DFT results

1. Mo3 S3 Se5 V1 [P3m1], tellurium incorporated on the selenium sublattice (Te_{Se}) (site 4 of 5), 1/15 substitution: r²SCAN+D3(BJ) substitution energy E_sub 0.9 eV
2. O7 Ta1 Y3 [Cmcm], hafnium incorporated on the yttrium sublattice (Hf_{Y}) (8-fold site), 1/12 substitution: r²SCAN+D3(BJ)-ATM (remark: doubtful: it includes the strain energy of another functional's geometry) substitution energy E_sub 2.7 eV
3. Ca2 Ge4 Nb1 Pt3 [C222], indium incorporated on the germanium sublattice (In_{Ge}) (site 3 of 3), 1/12 substitution: HSE06 hybrid DFT substitution energy E_sub 1.4 eV
4. Ag1 In1 Se2 [R-3m], cadmium incorporated on the indium sublattice (Cd_{In}), 1/7 substitution: DFT (PBEsol) substitution energy E_sub 0.5 eV
5. Hf2 Pt9 Zn1 [P4/mmm], palladium incorporated on the platinum sublattice (Pd_{Pt}) (site 2 of 4), 1/18 substitution: r²SCAN+SOC (remark: doubtful: it includes the strain energy of another functional's geometry) substitution energy E_sub 0.2 eV
6. Cu3Au-type TiPt3, tungsten incorporated on the titanium sublattice (W_{Ti}), 1/8 substitution: r2SCAN meta-GGA substitution energy E_sub 3.7 eV
7. F6 Pd1 Sn1 [P-31c], chromium incorporated on the palladium sublattice (Cr_{Pd}), 1/6 substitution: r2SCAN meta-GGA substitution energy E_sub -11.5 eV
8. Pt1 S3 Se3 Sn2 [P3m1], germanium incorporated on the tin sublattice (Ge_{Sn}) (site 2 of 2), 1/8 substitution: r²SCAN+D3(BJ) substitution energy E_sub 0.9 eV
9. Al2 Cu1 Ti3 [P2/m], nickel incorporated on the copper sublattice (Ni_{Cu}), 1/4 substitution: HSE06 hybrid DFT substitution energy E_sub -0.3 eV
10. At6 Fr2 Li1 Y1 [I4/mmm], tellurium incorporated on the astatine sublattice (Te_{At}), 1/18 substitution: BEEF-vdW (remark: doubtful: it includes the strain energy of another functional's geometry) substitution energy E_sub 1.8 eV
11. D022 VAl3 [I4/mmm], palladium incorporated on the vanadium sublattice (Pd_{V}), 1/9 substitution: HSE06 hybrid DFT (remark: doubtful: it includes the strain energy of another functional's geometry) substitution energy E_sub 0.2 eV
12. Co1 H6 K1 Rb2 [Fm-3m], strontium incorporated on the rubidium sublattice (Sr_{Rb}), 1/8 substitution: HSE06 hybrid DFT (remark: doubtful: it includes the strain energy of another functional's geometry) substitution energy E_sub 0.5 eV